| formula | symmetry | case | theory | remark | highest zone-center phonon [cm⁻¹] |
|---|---|---|---|---|---|
| AlGaN2 | P4/mmm | -0.5% uniaxial strain along [110] | r²SCAN | without LO-TO splitting | 672 |
| Y2CoZn4Pb4 | No. 25 | - | PET-OMat-S (machine-learned potential) | without LO-TO splitting | 187 |